Calculated properties

1. SrZn4Cu (space group Cmmm): GGA-PBEsol (remark: doubtful) enthalpy of mixing ΔH_mix from the P6/mmm end members SrCu5 and SrZn5 -13.54 meV atom⁻¹